According to HISS+SOC, MgTa<sub>3</sub>B<sub>8</sub> in P6/mmm, #191 has a calculated band gap of 0.0 eV.